DFT results

antifluorite dipotassium hexachloropalladate by vdW-DF-cx => formation enthalpy -1.3 eV per atom [lab value: formation enthalpy -1187 kJ/mol (single crystal, 298 K)]